{"compound": "orthorhombic Mg3Al13", "space_group": "Amm2, orthorhombic", "system": "neutral Al on the Mg site (Al_Mg) (next to 11 Al and 1 Mg), calculated in a cell of 32 atoms", "method": "PBEsol", "remark": "doubtful: the k-mesh, or the interpolation on it, may be too coarse", "density of states within about 0.4 eV of the Fermi level [states/eV per atom]": 0.354}
{"compound": "monoclinic Ag3Cu2Al5", "space_group": "Cm, monoclinic", "system": "neutral Ag on the Al site (Ag_Al) (next to 5 Ag, 6 Al and 1 Cu), calculated in a cell of 30 atoms", "method": "MGGAC", "density of states within about 0.4 eV of the Fermi level [states/eV per atom]": 0.219}
{"compound": "Mg2ScSn3", "space_group": "Cmmm", "system": "(100) surface, 4.5 Å film", "method": "r2SCAN", "work function [eV]": 3.8}
{"compound": "GaSnBi", "system": "(110) film, about 12 Å thick, with In for the outermost Ga", "method": "vdW-DF", "density of states within about 0.2 eV of the Fermi level [states/eV per atom]": 0.475}
{"compound": "tetragonal Ca2RhNiGe2", "space_group": "P-4m2, tetragonal", "system": "Pt incorporated on the Rh sublattice (Pt_Rh), substitution level 1/4", "method": "r2SCAN+rVV10", "density of states within about 0.4 eV of the Fermi level [states/eV per atom]": 0.736}
{"compound": "orthorhombic Pd14BiPbAs4", "space_group": "Cmmm, orthorhombic", "method": "HSE06", "remark": "doubtful: it includes the strain energy of another functional's geometry", "energy of formation [eV per atom]": -0.5}
{"compound": "tetragonal Ag3CuAl2", "space_group": "P4mm, tetragonal", "method": "GAM", "density of states within about 0.2 eV of the Fermi level [states/eV per atom]": 0.247}
{"compound": "Mg2Cd2Se3Te", "space_group": "C2", "system": "Sb substituting for Se (site 2 of 2), 1 in 12", "method": "LDA", "remark": "doubtful: it includes the strain energy of another functional's geometry", "substitution energy [eV]": 2.6}